First-principles data

When a Hf atom (bonded to 6 O at 2.04 to 2.50 Å and 1 N at 2.22 Å; bonded to the added N; 3.0 Å into the amorphous HfO2 from the electrode's outer plane) at interstitial N (0.9 Å outside the electrode's outer plane) in a stack of HfO2 (amorphous) between the (111) faces of two platinum electrodes is calculated with LAK ΔSCF on r2SCAN geometries (remark: atoms' shifts narrowly missed their lab check; one small model of the interface; the stack has a lower, rebuilt form; the shift's zero is unsure by a few tenths of an eV; the frozen core made Hf's shifts 21% too large in test molecules), the E_B(Hf 4f) − ⟨E_B⟩(Hf 4f in defect-free amorphous HfO2, 3–5.5 Å from the metal) is -0.32 eV. When a Hf atom (bonded to 5 O at 1.94 to 2.21 Å; 2.7 Å from the defect's centre; 1.3 Å into the monoclinic HfO2 from the interface) at interstitial H (charge +1; 0.5 Å into the amorphous SiO2 from the interface) in a stack of monoclinic HfO2(001) on amorphous SiO2 is calculated with HSE06 ΔSCF (remark: atoms' shifts narrowly missed their lab check; one small model of the interface; the frozen core made Hf's shifts 21% too large in test molecules), the change in the same atom's Hf 4f binding energy on introducing the defect is 1.06 eV. When the hafnium-zirconium pair (Hf_{Al}–Zr_{Al}) in α-Al2O3 (charge 0, atom: Hf with 6 O at 2.06 to 2.15 Å and 1 Zr at 2.60 Å, part of the defect) is calculated with HSE06 ΔSCF on r2SCAN geometries (remark: such values missed their lab check, which had only other elements; the frozen core may make Hf's shifts 10 to 20% too large; less sure, as charge may have moved towards the hole), the Hf 4f binding energy minus that of hafnium substituting for aluminum in charge state +1 is -2.93 eV. When Sc on Hf's site next to interstitial H in HfZrO4 (Pc) (polar orthorhombic phase, Hf and Zr in alternate (001) planes, charge -2, atom: Hf with 1 H at 2.00 Å and 7 O at 2.07 to 2.43 Å, 2.0 Å from the defect) is calculated with HSE06 ΔSCF on r2SCAN geometries (remark: such values missed their lab check, which had only other elements; the frozen core may make Hf's shifts 10 to 20% too large), the Hf 4f core-level shift relative to the perfect crystal is -0.45 eV. We ran HSE06 ΔSCF on a Hf atom (bonded to 5 O at 1.89 to 2.17 Å; 3.2 Å from the defect's centre; 2.2 Å into the amorphous HfO2 from the interface) at an O vacancy with 2 La in place of 2 Hf beside it (charge +2; 1.5 Å into the amorphous HfO2 from the interface) in a stack of amorphous HfO2 on amorphous In2O3 (remark: atoms' shifts narrowly missed their lab check; one small model of the interface; includes a wider rearrangement of the stack; the frozen core made Hf's shifts 21% too large in test molecules) and found that its hafnium 4f binding energy minus its average over the interior of the amorphous HfO2 lacking the defect is 0.04 eV. We ran PBEsol ΔSCF on HSE06 geometries on a Hf atom (bonded to 6 O at 1.98 to 2.15 Å; 2.5 Å from the defect's centre; 1.2 Å into the amorphous HfO2 from the interface) at an O vacancy with added H (charge +3; 1.0 Å into the amorphous HfO2 from the interface) in a stack of a-HfO2-coated a-InGaZn4O7 (remark: atoms' shifts narrowly missed their lab check; one small model of the interface; includes a wider rearrangement of the stack; atoms move off their sites; the passivant doesn't stay bonded at the defect; the frozen core made Hf's shifts 21% too large in test molecules) and found that its change in the same atom's Hf 4f binding energy on introducing the defect is 0.27 eV, its Hf 4f chemical shift due to initial-state effects, relative to the same atom in the defect-free system is 0.23 eV and its final-state component of the Hf 4f CLS vs. the same atom in the defect-free cell is 0.04 eV. When a Hf atom (bonded to 6 O at 2.06 to 2.25 Å and 1 H at 2.15 Å; bonded to the added H; 2.7 Å into the monoclinic HfO2(010) from the electrode's outer plane) at interstitial H (1.3 Å outside the electrode's outer plane) in a stack of monoclinic HfO2(010) between W(110) electrodes with 5.6 more O per nm² is calculated with r2SCAN ΔSCF (remark: atoms' shifts narrowly missed their lab check; one small model of the interface; without the defect, a final state screened by an electron from the metal, up to 1 eV under the poorly screened one; a final state screened by an electron from the metal, up to 1 eV under the poorly screened one; the frozen core made Hf's shifts 21% too large in test molecules), the change in the same atom's Hf 4f binding energy on introducing the defect is 0.19 eV. We ran PBEsol ΔSCF on r2SCAN geometries on the niobium-oxygen pair (Nb_{Hf}–O_{i}) in monoclinic HfO2 (P21/c) (charge -1, atom: Hf with 8 O at 2.04 to 2.36 Å, 2.2 Å from the defect) (remark: such values missed their lab check, which had only other elements; the frozen core may make Hf's shifts 10 to 20% too large) and found that its Hf 4f core-level shift relative to the perfect crystal is -0.27 eV. When a Hf atom (bonded to 7 O at 2.01 to 2.71 Å and 1 N at 2.25 Å; at the SiO2/HfO2 interface nearest the channel's upper face) in a stack of HfO2/nitrided SiO2 bilayer on a (001)-oriented silicon substrate is calculated with r2SCAN ΔSCF on HSE06 geometries (remark: atoms' shifts narrowly missed their lab check; one small model of the interface; a final state kept from drawing electrons into an empty level; the frozen core made Hf's shifts 21% too large in test molecules), the ΔE_B(Hf 4f) referenced to the average line position inside the a-HfO2 layer is 0.52 eV. When the hafnium-silicon pair (Hf_{Zr}–Si_{Zr}) in monoclinic ZrO2 (P21/c) (charge 0, atom: Hf with 7 O at 2.04 to 2.27 Å, part of the defect) is calculated with r2SCAN ΔSCF (remark: such values missed their lab check, which had only other elements; the frozen core may make Hf's shifts 10 to 20% too large), the Hf 4f binding energy minus that of hafnium substituting for zirconium in charge state 0 is -0.07 eV, the Hf 4f initial-state CLS vs. Hf_Zr (q = 0) is -0.08 eV and the final-state relaxation contribution to the Hf 4f BE shift (reference: Hf on the Zr sublattice at charge 0) is 0.01 eV. We ran HSE06 ΔSCF on r2SCAN geometries on the hafnium-nitrogen pair (Hf_{La}–N_{O}) in hexagonal La2O3 (P-3m1) (charge -2, on the O site with 4 La at 2.37 to 2.45 Å, atom: Hf with 1 N at 2.02 Å and 4 O at 2.07 to 2.23 Å, part of the defect) (remark: such values missed their lab check, which had only other elements; the frozen core may make Hf's shifts 10 to 20% too large) and found that its Hf 4f binding energy minus that of hafnium substituting for lanthanum in charge state +1 is -1.43 eV. We ran HSE06 ΔSCF on a Hf atom (bonded to 6 O at 2.03 to 2.58 Å and 1 N at 2.14 Å; bonded to the added N; 0.8 Å into the orthorhombic Hf0.5Zr0.5O2 from the interface) at an O vacancy with added N (charge +1; 0.6 Å into the orthorhombic Hf0.5Zr0.5O2 from the interface) in a stack of orthorhombic Hf0.5Zr0.5O2(100)/amorphous SiO2 stack (remark: atoms' shifts narrowly missed their lab check; one small model of the interface; the alloy is an ordered stand-in; includes a wider rearrangement of the stack; the frozen core made Hf's shifts 21% too large in test molecules) and found that its ΔBE Hf 4f vs. the mean reference line in pristine orthorhombic Hf0.5Zr0.5O2 is 0.26 eV.